DFT results

formula & space group & system & method & result \\
\hline
AsS₂ & - & two-dimensional crystal & vdW-DF2 & calculated widest DOS gap near the Fermi level EF 1.787 eV; calculated HOMO-LUMO energy gap ΔEHL 1.787 eV \\
Mg₂FeRh₄Ge & P4/mmm, #123 & neutral Rh on the Mg site (Rh_Mg) (site 1 of 2), supercell of 32 atoms & r2SCAN & mean radial displacement of the defect's first coordination shell (positive outward) 0.003 Å; maximum change in position of a host atom 0.043 Å \\
ScInAl₂N₄ & C2/m, #12 & - & r2SCAN & E_f -1.1 eV/atom \\
Pb₇Se₂Te₅ & P1̄, #2 & - & PBEsol0 & calculated widest DOS gap near the Fermi level EF 1.508 eV; calculated HOMO-LUMO energy gap ΔEHL 1.508 eV \\